DFT results

amorphous SiO2 with 4.1 OH/nm², MoO2Br2 adsorbed, slab cell with a surface area of 1.45 nm²
functional: optB88-vdW//r2SCAN+rVV10
remark: not checked against measurements; one patch of a glass that a learned potential made; the slab has a lower form
adsorption energy of the intact molecule, negative when bound: -1.07 eV

bare W(110), (cyclopentadienyl)tris(dimethylamido)hafnium adsorbed on a full inhibitor layer of diethyl sulfide (bound by Et2S → C2H5S* + C2H5*; 2.7 per nm²), 1.48 nm² cell
functional: optB88-vdW//r2SCAN+rVV10
remark: not checked against measurements
adsorption energy of the intact molecule, negative when bound: -0.94 eV

amorphous Al2O3 with 7.2 OH/nm², bis(tert-butylimido)bis(dimethylamido)molybdenum adsorbed on a full inhibitor layer of ethanol (bound by EtOH + OH* → C2H5O* + H2O; 5.4 per nm²), slab cell with a surface area of 1.11 nm²
functional: r2SCAN+rVV10
remark: not checked against measurements; crowded by its periodic images; one patch of a glass that a learned potential made; the slab has a lower form
adsorption energy of the intact molecule, negative when bound: -0.84 eV

amorphous Si3N4 with 4.3 NH2 and 4.3 NH per nm², TiCl4 adsorbed on a full inhibitor layer of acetylacetone (enol) (bound by Hacac + NH2* → C5H7O2* + NH3; 3.4 per nm²), 1.16 nm² cell
functional: optB88-vdW//r2SCAN+rVV10
remark: not checked against measurements; one patch of a glass that a learned potential made; the slab has a lower form
adsorption energy of the intact molecule, negative when bound: -1.09 eV

bare Cu(111) surface, tricarbonyl(2,3-dimethylbutadiene)ruthenium adsorbed on a full inhibitor layer of pyridine (bound by pyridine → C5H4N* + ½ H2; 4.7 per nm²), slab cell with a surface area of 1.48 nm²
functional: r2SCAN+rVV10
remark: not checked against measurements
adsorption energy of the intact molecule, negative when bound: -0.52 eV

Ru(0001), with a quarter layer of O in hcp hollows (2×2), MoF6 adsorbed, 1.01 nm² cell
functional: RPBE//r2SCAN+rVV10
remark: not checked against measurements
adsorption energy of the intact molecule, negative when bound: 0.91 eV

amorphous HfO2 with 6.7 OH/nm², HfI4 adsorbed on a full inhibitor layer of ethanol (bound by EtOH + OH* → C2H5O* + H2O; 5.9 per nm²), slab cell with a surface area of 1.19 nm²
functional: r2SCAN+rVV10
remark: not checked against measurements; one patch of a glass that a learned potential made
adsorption energy of the intact molecule, negative when bound: -0.69 eV